Computed values

Formula; Symmetry; Case; Method; Remark; Substitution energy [eV]
hexagonal ZnTe; P6_422; germanium incorporated on the zinc sublattice (Ge_Zn), 1 in 12; MS-PBEl; doubtful: it includes the strain energy of another functional's geometry; 1.1